Calculated properties

When the O–Sn complex in a silicon layer with a thickness of 3 µm and a doping concentration of 1.2×10^15 cm^-3 is calculated with VASP (PBE, one k-point), the position of the first defect level above the top of the valence band is 0.974 eV, the depth of the last level below the conduction band edge is 0.180 eV and the dark current density (log10) is -20.2 A/cm².